Computed values

CCSD(T)//ωB97X-D3(BJ) predicts that the gas-phase ion-pair formation e⁻ + S(OH)(OiPr) → S(OiPr)⁺ + OH⁻ + e⁻ (remark: not checked against measurements) has a 0 K thermochemical limit for the reaction of 9.78 eV. CCSD(T)//ωB97X-D3(BJ) gives the gas-phase electron-impact dissociative ionization Ti(SiH3)Cl3 + e⁻ → Cl⁺ + Ti(SiH3)Cl2 + 2e⁻ (remark: not checked against measurements; some of this molecule's thresholds have a large triples correction) a 0 K thermochemical limit for the reaction of 17.35 eV. PBE0-D3(BJ)//ωB97X-D3(BJ) gives the gas-phase dissociative electron attachment e⁻ + GeMe2(OMe) → GeMe(OMe)⁻ + CH3 (remark: not checked against measurements) a 0 K thermochemical limit for the reaction of 1.16 eV. r2SCAN-D4//ωB97X-D3(BJ) predicts that the gas-phase dissociative electron attachment e⁻ + 1-C4H8 → CH3CHCHCH2⁻ + H (parent molecule: 1-butene) (remark: not checked against measurements) has a 0 K thermochemical limit for the reaction of 2.96 eV. CCSD(T)//ωB97X-D3(BJ) predicts that the gas-phase dissociative electron attachment e⁻ + GaCl(NMe2) → Ga(NMe2) + Cl⁻ (remark: not checked against measurements) has a 0 K thermochemical limit for the reaction of -1.10 eV. B2GP-PLYP-D3(BJ)//ωB97X-D3(BJ) predicts that the gas-phase dissociative electron attachment e⁻ + SiBr2I2 → SiBrI2 + Br⁻ (remark: not checked against measurements) has a 0 K thermochemical limit for the reaction of 0.35 eV. CCSD(T)//ωB97X-D3(BJ) predicts that the formation of the CH2ICH2⁺/H⁻ ion pair (cation rearranged) in electron collisions with free C2H5I molecules (parent molecule: iodoethane) (remark: not checked against measurements) has a 0 K thermochemical limit for the reaction of 10.68 eV. r2SCAN-D4//ωB97X-D3(BJ) predicts that Cl-atom loss on electron ionization of gaseous HfCl4 (products: HfCl3⁺ + Cl + 2 e⁻) (remark: not checked against measurements) has a 0 K thermochemical limit for the reaction of 13.02 eV.